SCAN predicts that orthorhombic Ni4B3 (external pressure of 3 GPa) has a density of states within about 0.4 eV of the Fermi level of 0.323 states/eV per atom.